First-principles data

1. GaN, complex formed by an arsenic dopant on a nitrogen site and a lithium dopant on a gallium site, charge +1, spin 1/2, about C1 symmetry, nucleus: Ga with 3 N at 1.91 to 1.94 Å and 1 As at 2.46 Å, 2.46 Å from the atom with the most spin: r2SCAN on HSE06 geometries (remark: a lower, rearranged state exists; the isotropic part lacks core polarization; in a test radical the isotropic part was over 25% off the all-electron value) isotropic ⁶⁹Ga hyperfine coupling a 36.9 MHz, axial ⁶⁹Ga hyperfine coupling b (A∥ = a + 2b) 16.0 MHz
2. monoclinic Ga2O3, complex formed by a zinc dopant on a gallium site and a zinc dopant on a gallium site, charge -1, spin 1/2, on the Ga site with 4 O at a mean 1.84 Å and the Ga site with 4 O at a mean 1.84 Å, about Cs symmetry, nucleus: Ga with 6 O at 1.93 to 2.08 Å, 1.97 Å from the atom with the most spin: DD-PBE0 on HSE06 geometries (remark: the isotropic part lacks core polarization) isotropic ⁶⁹Ga hyperfine coupling a -66.6 MHz, axial ⁶⁹Ga hyperfine coupling b (A∥ = a + 2b) 0.58 MHz
3. GaAs, complex formed by an oxygen dopant on an arsenic site and a silicon dopant on a gallium site, charge -1, spin 1/2, about Cs symmetry, nucleus: Ga with 4 As at 2.46 to 2.48 Å, 4.48 Å from the atom with the most spin, mean of 2 alike: DD-PBE0 on HSE06 geometries (remark: this charge is never the stable one; the isotropic part lacks core polarization) isotropic ⁶⁹Ga hyperfine coupling a 158 MHz, axial ⁶⁹Ga hyperfine coupling b (A∥ = a + 2b) 5.34 MHz